DFT results

single Pd adatom at a square-microfacet (A-type) step on the Re(0001) surface
functional: RPBE
remark: the same calculation in r2SCAN+rVV10 missed its lab check on metal adatoms
ΔE_ads at the bottom of the step, from the free atom (negative for exothermic adsorption): -4.260 eV

single Rh adatom at a square-microfacet (A-type) step on the Al(111) surface
functional: PBEsol
remark: the same calculation in r2SCAN+rVV10 missed its lab check on metal adatoms; the adatom is metastable, as it's lower once it enters or rearranges the surface
ΔE_ads at the bottom of the step, from the free atom (negative for exothermic adsorption): -7.721 eV

single Mg adatom at a square-microfacet (A-type) step on the Ru(0001) surface
functional: r2SCAN+rVV10
remark: this method missed its lab check on metal adatoms; the slab's magnetism may be an artefact
ΔE_ads at the bottom of the step, from the free atom (negative for exothermic adsorption): -3.399 eV

single Pt adatom at a square-microfacet (A-type) step on the Ti(0001) surface
functional: r2SCAN+rVV10
remark: this method missed its lab check on metal adatoms
ΔE_ads at the bottom of the step, from the free atom (negative for exothermic adsorption): -8.126 eV

Fe/Rh(111) (single adatom, B step, triangular microfacet)
functional: r2SCAN+rVV10
remark: this method missed its lab check on metal adatoms; the slab's magnetism may be an artefact
ΔE_ads at the bottom of the step, from the free atom (negative for exothermic adsorption): -5.075 eV

single Co adatom at a close-packed step on vicinal V(110)
functional: r2SCAN+rVV10
remark: this method missed its lab check on metal adatoms; the adatom is metastable, as it's lower once it enters or rearranges the surface; functionals disagree on its spin
ΔE_ads at the bottom of the step, from the free atom (negative for exothermic adsorption): -4.739 eV

single Sb adatom at a close-packed step on vicinal Pt(100)
functional: r2SCAN+rVV10
remark: not checked against measurements; the program warned about an electronic state
ΔE_ads at the bottom of the step, from the free atom (negative for exothermic adsorption): -5.716 eV

a single Ag adatom at a B step (with a triangular microfacet) of Pd(111)
functional: r2SCAN+rVV10
remark: this method missed its lab check on metal adatoms; the slab's magnetism may be an artefact
ΔE_ads at the bottom of the step, from the free atom (negative for exothermic adsorption): -3.392 eV

single Ag adatom at a square-microfacet (A-type) step on the Ni(111) surface
functional: RPBE
remark: the same calculation in r2SCAN+rVV10 missed its lab check on metal adatoms
ΔE_ads at the bottom of the step, from the free atom (negative for exothermic adsorption): -2.378 eV

single Hf adatom at a close-packed step of fcc Co(100)
functional: RPBE
remark: the same calculation in r2SCAN+rVV10 missed its lab check on metal adatoms; the adatom is metastable, as it's lower once it enters or rearranges the surface
ΔE_ads at the bottom of the step, from the free atom (negative for exothermic adsorption): -6.308 eV

Nb monomer at a step with a close-packed edge row on Nb(110)
functional: RPBE
remark: the same calculation in r2SCAN+rVV10 missed its lab check on metal adatoms; the slab's magnetism may be an artefact
ΔE_ads at the bottom of the step, from the free atom (negative for exothermic adsorption): -6.012 eV

single In adatom at a square-microfacet (A-type) step on the Hf(0001) surface
functional: r2SCAN+rVV10
remark: this method missed its lab check on metal adatoms; the program warned about an electronic state; the slab's magnetism may be an artefact
ΔE_ads at the bottom of the step, from the free atom (negative for exothermic adsorption): -3.868 eV

single In adatom at a close-packed step on vicinal W(110)
functional: PBEsol
remark: the same calculation in r2SCAN+rVV10 missed its lab check on metal adatoms
ΔE_ads at the bottom of the step, from the free atom (negative for exothermic adsorption): -4.039 eV

single W adatom at a square-microfacet (A-type) step on the Os(0001) surface
functional: PBEsol
remark: the same calculation in r2SCAN+rVV10 missed its lab check on metal adatoms
ΔE_ads at the bottom of the step, from the free atom (negative for exothermic adsorption): -9.189 eV